Computed values

Compound, Space group, Functional, Remark, Formation energy referenced to the R-3m phases of Al3Se4 and Al3Te4 [meV per atom]
Al6Te5Se3, No. 6, PET-OMat-S (machine-learned potential), doubtful: it includes the strain energy of another functional's geometry, 21.65